Simulation summary

## bare a-Al2O3, N atom (bonded to 2 C, and to Al of the surface) of intact adsorbed pyridine, coverage 0.90 × 10¹⁴ cm⁻²
r2SCAN ΔSCF on r2SCAN+rVV10 geometries results
remark: not checked against measurements; one small patch, and a learned potential made the glass; a bond of the surface opens
initial-state part of the N 1s shift (relative to N bonded to 2 C in gaseous pyridine): 3.36 eV

## bare β-Si3N4 (0001) surface, surface N atom (bonded to 2 Si, and to C of the adsorbate; 0.2 Å below the adsorbate-free surface's top heavy atom) beside reacted HCOOH (split into OH (on Si) and CHO (on N and Si)), coverage 0.67 × 10¹⁴ cm⁻²
r2SCAN ΔSCF on r2SCAN+rVV10 geometries results
remark: its lab check passed, but had no case like this; the surface is metastable, as it has a lower form; other products may be lower
initial-state part of the N 1s shift (relative to the substrate's own line): 2.18 eV